Computed values

Ga2VMoO6 [C2/c], (110) surface, ending in O over V
functional: r²SCAN+U
moment within spheres of topmost atoms (V): 1.40 μB
moment within spheres of topmost atoms (Mo): 1.59 μB

Fe3Pd2Pt [Cmmm], (131) surface, terminated by Fe3Pd2Pt over Fe3Pd2Pt
functional: r2SCAN
moment within spheres of topmost atoms (Fe): 3.28 μB
moment within spheres of topmost atoms (Pd): 0.32 μB
moment within spheres of topmost atoms (Pt): 0.39 μB

RbAuUSe3 [Cmcm], (130) surface, terminated by Au over Rb
functional: r²SCAN+rVV10
moment within spheres of topmost atoms (U): 2.01 μB

double perovskite NaLa2OsO6, (010) surface, terminated by O over O and La
functional: r2SCAN
moment within spheres of topmost atoms (Os): 1.15 μB

EuCuIn4 [Cmcm], (001) surface, terminated by a half layer of EuCuIn over In
functional: r2SCAN
moment within spheres of topmost atoms (Eu): 6.92 μB

InCrO4 [Cmcm], (001) surface, terminated by a half layer of In over O
functional: r²SCAN+U
moment within spheres of topmost atoms (Cr): 0.00 μB

ZrVGe [I4/mmm], (103) surface, ending in half a plane of V over Ge
functional: r2SCAN
moment within spheres of topmost atoms (V): 2.19 μB

Fe5Pt [Cmmm], (110) surface, terminated by a half layer of Fe over Fe and Fe
functional: r2SCAN
moment within spheres of topmost atoms (Fe): 3.08 μB
moment within spheres of topmost atoms (Pt): 0.50 μB